Simulation summary

Formula & System & Functional & Length of the shortest adsorbate-to-surface O-Co bond [Å] \\
\hline
BuPO3H2 adsorbed on bare Co(0001) & coverage 0.68 per nm², intact & rev-vdW-DF2 & 2.14 \\